Computed values

We ran HSE on interstitial Si near the interface of SiO2 on Si(001) (model 3) (2.3 Å into the amorphous SiO2 from interface 1, bonded to 2 O + 2 Si at charge +2, bonded to 3 Si at charge -2) (remark: one site in one model; one charge is only metastable; includes a wider rearrangement of the stack; the defect moves or rebonds away from this site; not converged with the cell's size; its depth differs with its charge; this method missed its lab check; includes rebonding) and found that its energy level above the valence band of silicon for a vertical change of charge state from +1 to 0 is 0.80 eV, its relaxation energy after the vertical transition from charge +1 to 0 is 2.41 eV and its mass-weighted displacement ΔQ between charge states +1 and 0 is 13.2 amu^½ Å.